crystal & space group & system & functional & remark & result \\
\hline
ZnRu2V & P4/mmm & under 8 GPa pressure & PBEsol & without LO-TO splitting & highest optical phonon frequency at Γ 270 cm⁻¹ \\
Ba3Ca3Bi2SbH3 & R32 & at 4 GPa & HSE06 & - & volume strain εV -9.805 % \\
PbSn3SSe2Te & Pmm2 & - & r2SCAN & - & highest Γ-point phonon frequency of the simulation cell 193.1 cm⁻¹ \\
SnSi7 & Cmm2 & - & PBEsol & - & mean atomic volume 23 A^3/atom \\